DFT (r2SCAN) predicts that half-Heusler ZrPdPb (space group F-43m, No. 216) has a formation energy per atom of -0.64 eV atom⁻¹. DFT (r2SCAN) predicts that Li5ScIr2 (space group I-42d) has an average volume per atom of 14.5 A^3/atom. DFT (r2SCAN) predicts that CuNbO3 (space group R3c, No. 161) has a theoretical density of 6.12 g/cm3, an energy relative to competing phases of 76 meV per atom and a crystal binding energy relative to isolated atoms of 5.87 eV atom⁻¹. r²SCANh predicts that KNO (space group C2/m) has a magnetic moment of 0.00 μB/atom. DFT (r2SCAN) gives R-Nb2O5 (space group C2/m) (element: Li) an avg. E_bind of interstitial Li of 1.59 eV atom⁻¹, an average lithium insertion voltage of 1.59 V, a volume increase of the Li-filled structure relative to the unfilled host of 3.2 %, a lithium atoms accommodated per host formula unit of 1 and an E_hull of the Li-filled phase (that phase excluded from the hull) of 81 meV per atom. DFT (r2SCAN) gives Ca2Fe3O8 (space group C2, No. 5) a largest atomic magnetic moment of 3.66 Bohr magnetons, a spontaneous magnetization of 0.00 T and an energy by which FM order is favored over the best competing order of -80 meV per magnetic atom. DFT (r2SCAN) gives NbIrAl (space group P-62m, No. 189) a theoretical density of 10.71 g/cm3, a crystal binding energy relative to isolated atoms of 6.38 eV atom⁻¹ and a DOS at E_F of 0.685 per eV per atom. DFT (r2SCAN) gives MnPdO2 (space group C2/m, No. 12) a theoretical density of 7.02 g/cm3, an energy relative to competing phases of 80 meV per atom, a crystal binding energy relative to isolated atoms of 4.68 eV atom⁻¹ and a DOS at E_F of 0.46 per eV per atom. DFT (r2SCAN) predicts that TaO2 (space group P21/c) has a formation energy per atom of -2.86 eV atom⁻¹. r²SCAN+U gives Cr3O5 (space group C2/c, No. 15) a formation energy per atom of -2.25 eV atom⁻¹. DFT (r2SCAN) predicts that TiMnSi (space group P-62m, No. 189) has a compression modulus of 124 GPa. r²SCAN+rVV10 gives silver bismuth ditelluride (space group P3m1, No. 156) a G of 11.8 GPa and a modulus of elasticity of 32.7 GPa. r²SCAN+rVV10 gives AgHg2InSe4 (space group I-42m, No. 121) a formation energy per atom of -0.36 eV atom⁻¹. r²SCAN+U predicts that V2F5 (space group C2/c) has a formation energy per atom of -3.08 eV atom⁻¹. the RPA on formation and cohesion (on PBEsol's orbitals) predicts that LiSrAs (space group Pnma) has an E_coh (RPA) of 3.09 eV atom⁻¹. r²SCAN+U fit to orders predicts that Na2FeO3 (space group C2/m, No. 12) (transition: Néel) has a Curie-Weiss temperature from energy mapping of -279 K.